Computed values

| compound | system | functional | remark | result |
|---|---|---|---|---|
| bare Cu(111) slab | Br atom (bonded to 3 Cu of the surface; one of 2 alike) of reacted GeBr4 (split into Br2Ge (on Cu) and 2 × Br (on Cu)), coverage 1.14 per nm² | r2SCAN ΔSCF on r2SCAN+rVV10 geometries | not checked against measurements; other products may be lower | Br 3d5/2 core-electron binding energy shift (ΔCEBE) relative to Br bound to Ge in an isolated GeBr4 molecule once the adsorbate-free substrate's work function is added -2.85 eV; Br 3d5/2 binding-energy shift excluding final-state relaxation, relative to Br bound to Ge in gaseous GeBr4 and aligned to the vacuum level by adding the adsorbate-free work function -0.20 eV; final-state effect on the Br 3d5/2 core-electron binding energy shift from Br bonded to Ge in gaseous GeBr4, with energy scales aligned by adding the adsorbate-free surface's work function -2.65 eV |
| surface-hydroxylated m-HfO2(-111) (2.3 OH_t and 2.3 OH_br per nm²) | Br atom (in Br3Hf; bonded to Hf, and to Hf of the surface; Br-Hf 2.66 Å, Br-surface Hf 2.87 Å) of the adsorbed product of the step O-H* + HfBr4 → O-HfBr3* + HBr, coverage 0.76 per nm² | PBEsol ΔSCF on r2SCAN+rVV10 geometries | not checked against measurements; the product may have lower forms | Br 3d5/2 XPS chemical shift referenced to the Br atom bonded to Hf in the free HfBr4 molecule -2.08 eV |